Computed values

Q: What does SCAN give for Cd substituting for Zn in TiZnGa (space group P63/mmc) (25% Cd) (remark: doubtful: the average over energy may be far from the value at the Fermi level itself, and can even change the other way)?
A: The mean density of states in a window of roughly ±0.4 eV centred on E<sub>F</sub> is 0.448 states/eV per atom.